Calculated properties

Within optB86b-vdW on r²SCAN geometries, Zr diffusion by exchange with a vacancy in NbC [Fm-3m, #225] (on Nb's site, paired with a vacancy of Nb) (remark: not checked against measurements; activation energies built on it missed their lab check) is found to have a migration energy for three-dimensional diffusion of 5.11 eV and an E_saddle,max (solute hops) − E_min (solute–vacancy pair) of 5.05 eV.

Within PBEsol on r²SCAN geometries, Sc diffusion by exchange with a vacancy in Ta2AlC [P63/mmc, #194] (starting from Sc on Al's site and a vacancy of Al, whose lowest pair has Sc moved to Ta's site) (remark: not checked against measurements; activation energies built on it missed their lab check) is found to have a migration barrier within the (001) plane of 0.98 eV and an E_saddle,max (solute hops) − E_min (solute–vacancy pair) of 0.98 eV.

Within optB86b-vdW on r²SCAN geometries, interstitial Nb diffusion in VN [P-6m2, #187] (remark: not checked against measurements) is found to have a migration barrier within the (001) plane of 3.02 eV, an upper bound on the 3D migration barrier of 3.28 eV, a formation energy of the highest transition state for Nb migration, referenced to bulk Nb of 12.63 eV, a ΔE (true interstitial − most stable form, on a host atom's site) of 2.48 eV and an activation energy for migration as a true interstitial, with no stop on a host atom's site of 2.29 eV.

the Si vacancy on Si-terminated MnP-type PdSi(001) (ideal cut, lowest-energy termination) was studied in RPBE (remark: the same calculation in r2SCAN missed its lab check on pure metals' adatoms; its lowest form is 2 × Si vacancy plus Si adatom; a lower path may exist; a lower form of the defect may exist; may depend on the cell's size; may not be converged with the cell's size; this ideal face wouldn't be stable in equilibrium), where its diffusion barrier Em along [010] equals 1.17 eV, its saddle-point energy for migration along [010] relative to the path's lowest metastable state equals 0.67 eV, its transition state energy ETS along [010] with the unreconstructed defect as the energy zero equals 1.07 eV, its migration barrier across [010] equals 1.17 eV and its Em across [010] (from the lowest metastable state on the path) equals 1.07 eV.

Interstitial Hf diffusion in alpha-Al2O3 (path: the lowest for long-range travel along one line, charge +2) was studied in r2SCAN (remark: not checked against measurements), where its migration energy barrier equals 2.80 eV, its migration volume (positive if pressure raises the barrier) equals 0.4 Å3, its ∂Em/∂ε_biax in the (001) plane, tensile strain positive equals -65 meV/%, its (∂Em/∂ε)_min over orientations, uniaxial stress along [100], tension positive equals -76 meV/% and its maximum strain derivative of the migration barrier over orientations, uniaxial stress along [100] (tensile strain positive) equals 29 meV/%.

Within r2SCAN, diffusion of the interstitial B along the (101) twin boundary in C54 TiSi2 (with a the shortest axis and c the longest) (remark: not checked against measurements) is found to have a diffusion barrier along [010] of 1.97 eV, a diffusion barrier along [-101] of 1.83 eV, a lowest-direction migration energy relative to bulk of 0.12 eV and a migration barrier in the easiest direction minus the bulk's, plus the segregation energy of 0.34 eV.

Au diffusion by exchange with a vacancy in Zr [P63/mmc, #194] (on Zr's site, paired with a vacancy of Zr) was studied in optB86b-vdW on r²SCAN geometries (remark: not checked against measurements), where its migration barrier within the (001) plane equals 0.88 eV, its upper bound on the 3D migration barrier equals 0.97 eV, its E_saddle,max (solute hops) − E_min (solute–vacancy pair) equals 0.88 eV and its impurity–vacancy binding energy (positive if attractive) equals 0.12 eV.

Within RPBE on r²SCAN geometries, Si migration by the vacancy mechanism in TiSi [Pnma] (self-diffusion, axes b < c < a) (remark: not checked against measurements; activation energies built on it missed their lab check) is found to have a migration energy for three-dimensional diffusion of 2.64 eV.

diffusion of the pair of substitutional C and a vacancy on Si sites along the Σ5 (310)[001] symmetric tilt grain boundary in fluorite CoSi2 was studied in PBEsol (remark: not checked against measurements; a path might leave an antisite behind; not relaxed in its magnetic state; a lower path may exist), where its diffusion barrier along [001] equals 2.04 eV, its lowest-direction migration energy relative to bulk equals 0.67 eV and its migration barrier in the easiest direction minus the bulk's, plus the segregation energy equals -1.93 eV.

Within PBEsol on r²SCAN geometries, Mn diffusion by exchange with a vacancy in ScAl [Pm-3m, #221] (on Al's site, paired with a vacancy of Al) (remark: not checked against measurements; the whole cell distorts, so it may depend on the cell's size; an upper bound; activation energies built on it missed their lab check) is found to have a migration energy for three-dimensional diffusion of 2.74 eV and an E_saddle,max (solute hops) − E_min (solute–vacancy pair) of 1.86 eV.

Au diffusion by exchange with a vacancy in NbN [P-6m2, #187] (on N's site, paired with a vacancy of N) was studied in r2SCAN (remark: not checked against measurements; activation energies built on it missed their lab check), where its migration barrier within the (001) plane equals 3.60 eV, its upper bound on the 3D migration barrier equals 4.29 eV and its E_saddle,max (solute hops) − E_min (solute–vacancy pair) equals 1.34 eV.

Within r2SCAN, Os migration by the interstitial mechanism in NbB2 [P6/mmm] (remark: not checked against measurements; the ideal crystal is unstable in this method) is found to have a migration barrier within the (001) plane of 3.91 eV, an upper bound on the 3D migration barrier of 4.30 eV, a formation energy of the highest transition state for Os migration, referenced to bulk Os of 11.28 eV, a ΔE (true interstitial − most stable form, on a host atom's site) of 3.28 eV and an activation energy for migration as a true interstitial, with no stop on a host atom's site of 0.63 eV.

Within RPBE on r²SCAN geometries, Sb migration by the vacancy mechanism in W [Pm-3n] (on W's site, paired with a vacancy of W) (remark: not checked against measurements) is found to have a migration energy for three-dimensional diffusion of 3.46 eV, an E_saddle,max (solute hops) − E_min (solute–vacancy pair) of 1.30 eV and an impurity–vacancy binding energy (positive if attractive) of 1.13 eV.

La diffusion by exchange with a vacancy in CuAl2 [I4/mcm, #140] (on Al's site, paired with a vacancy of Al) was studied in PBEsol on r²SCAN geometries (remark: not checked against measurements; an upper bound; activation energies built on it missed their lab check), where its migration barrier within the (110) plane equals 2.21 eV, its upper bound on the 3D migration barrier equals 2.44 eV and its E_saddle,max (solute hops) − E_min (solute–vacancy pair) equals 1.73 eV.

Y diffusion by exchange with a vacancy in IrAl [Pm-3m, #221] (on Ir's site, paired with a vacancy of Ir) was studied in PBEsol on r²SCAN geometries (remark: not checked against measurements; an upper bound; activation energies built on it missed their lab check), where its migration energy for three-dimensional diffusion equals 4.17 eV and its E_saddle,max (solute hops) − E_min (solute–vacancy pair) equals 1.42 eV.

Interstitial Os diffusion in TaN [P-62m, #189] was studied in optB86b-vdW on r²SCAN geometries (remark: not checked against measurements), where its diffusion barrier along [001] equals 2.57 eV and its upper bound on the 3D migration barrier equals 3.47 eV.

Interstitial Os diffusion in W2C [P-31m, #162] was studied in optB86b-vdW on r²SCAN geometries (remark: not checked against measurements), where its migration barrier within the (001) plane equals 0.51 eV, its migration energy for three-dimensional diffusion equals 1.77 eV and its formation energy of the highest transition state for Os migration, referenced to bulk Os equals 6.37 eV.

Y diffusion by exchange with a vacancy in Ni2Si [Pnma, #62] (on Ni's site, paired with a vacancy of Ni, axes b < a < c) was studied in optB86b-vdW on r²SCAN geometries (remark: not checked against measurements; an upper bound; activation energies built on it missed their lab check), where its diffusion barrier along [100] equals 1.53 eV, its upper bound on the 3D migration barrier equals 1.86 eV and its E_saddle,max (solute hops) − E_min (solute–vacancy pair) equals 1.04 eV.

Interstitial Li diffusion in Nb2N [P-31m, #162] was studied in r2SCAN (remark: not checked against measurements), where its migration barrier within the (001) plane equals 1.36 eV, its migration energy for three-dimensional diffusion equals 1.45 eV and its formation energy of the highest transition state for Li migration, referenced to bulk Li equals 5.07 eV.

diffusion of the pair of substitutional Ta and a vacancy on Ni sites along the Σ3 (112)[1-10] symmetric tilt grain boundary in CsCl-type NiAl was studied in PBEsol (remark: not checked against measurements; a path might leave an antisite behind; a lower path may exist), where its diffusion barrier along [1-10] equals 2.75 eV, its diffusion barrier along [11-1] equals 2.91 eV, its lowest-direction migration energy relative to bulk equals 0.12 eV and its migration barrier in the easiest direction minus the bulk's, plus the segregation energy equals -0.79 eV.

Diffusion of O-site S via O vacancies in HfSiO4 [I41/amd, #141] (path: the lowest for long-range travel, charge 0) was studied in HSE06 (remark: not checked against measurements), where its migration energy barrier equals 4.11 eV, its migration volume (positive if pressure raises the barrier) equals 4.1 Å3, its ∂Em/∂ε_biax in the (001) plane, tensile strain positive equals -175 meV/%, its (∂Em/∂ε)_min over orientations, uniaxial stress along [100], tension positive equals -256 meV/% and its maximum strain derivative of the migration barrier over orientations, uniaxial stress along [100] (tensile strain positive) equals 90 meV/%.

diffusion of the pair of substitutional Ru and a vacancy on Al sites along the Σ5 (310)[001] symmetric tilt grain boundary in L12 Al3Sc was studied in r2SCAN (remark: not checked against measurements), where its diffusion barrier along [001] equals 2.55 eV, its diffusion barrier along [1-30] equals 3.81 eV, its lowest-direction migration energy relative to bulk equals 0.52 eV and its migration barrier in the easiest direction minus the bulk's, plus the segregation energy equals -2.16 eV.

Within r2SCAN, diffusion of the B interstitial or interstitialcy along the Σ5 (210)[001] symmetric tilt grain boundary in diamond-cubic Si (charge +1) (remark: not checked against measurements; no finite-size charge correction) is found to have a diffusion barrier along [001] of 0.92 eV, a diffusion barrier along [1-20] of 1.04 eV and a lowest-direction migration energy relative to bulk of 0.19 eV.

Within PBEsol, diffusion of the N self-interstitial along the Σ11 (113)[1-10] symmetric tilt grain boundary in rock-salt TiN (remark: not checked against measurements) is found to have a diffusion barrier along [1-10] of 0.85 eV, a diffusion barrier along [33-2] of 2.62 eV, a lowest-direction migration energy relative to bulk of 0.09 eV and a migration barrier in the easiest direction minus the bulk's, plus the segregation energy of -4.69 eV.

Within r2SCAN, interstitial vanadium diffusion in monoclinic ZrO2 [P21/c, #14] (path: the lowest for long-range travel along one line, charge +2) (remark: not checked against measurements) is found to have a migration energy barrier of 2.33 eV.

Within PBEsol on r²SCAN geometries, interstitial Ta diffusion in Ti2CN [I41/amd, #141] (an ordered alloy) (remark: not checked against measurements) is found to have a diffusion barrier along [100] of 2.24 eV, an upper bound on the 3D migration barrier of 3.00 eV and a formation energy of the highest transition state for Ta migration, referenced to bulk Ta of 11.09 eV.

Rh migration by the vacancy mechanism in TaB2 [P6/mmm] (on Ta's site, paired with a vacancy of Ta) was studied in optB86b-vdW on r²SCAN geometries (remark: not checked against measurements; activation energies built on it missed their lab check), where its migration barrier within the (001) plane equals 4.56 eV, its upper bound on the 3D migration barrier equals 7.66 eV and its E_saddle,max (solute hops) − E_min (solute–vacancy pair) equals 1.38 eV.

diffusion of the interstitial B in bulk C11b WSi2 was studied in PBEsol (remark: not checked against measurements), where its activation energy for migration equals 1.54 eV.

Zr diffusion by exchange with a vacancy in Re [P63/mmc, #194] (on Re's site, paired with a vacancy of Re) was studied in r2SCAN (remark: not checked against measurements), where its migration barrier within the (001) plane equals 1.82 eV, its upper bound on the 3D migration barrier equals 1.87 eV, its E_saddle,max (solute hops) − E_min (solute–vacancy pair) equals 1.82 eV and its impurity–vacancy binding energy (positive if attractive) equals 0.78 eV.

Cu diffusion by exchange with a vacancy in RuSi [Pm-3m, #221] (on Ru's site, paired with a vacancy of Ru) was studied in RPBE on r²SCAN geometries (remark: not checked against measurements; an upper bound; activation energies built on it missed their lab check), where its migration energy for three-dimensional diffusion equals 3.23 eV and its E_saddle,max (solute hops) − E_min (solute–vacancy pair) equals 1.64 eV.

Sn migration by the vacancy mechanism in Ta2C [P-3m1] (on Ta's site, paired with a vacancy of Ta) was studied in optB86b-vdW on r²SCAN geometries (remark: not checked against measurements; activation energies built on it missed their lab check), where its migration barrier within the (001) plane equals 4.27 eV, its upper bound on the 3D migration barrier equals 6.35 eV and its E_saddle,max (solute hops) − E_min (solute–vacancy pair) equals 4.27 eV.

Within r2SCAN, diffusion of the pair of substitutional Mn and a vacancy on Si sites along the (114)[1-10] symmetric tilt grain boundary in C11b MoSi2 (remark: not checked against measurements) is found to have a diffusion barrier along [1-10] of 1.94 eV.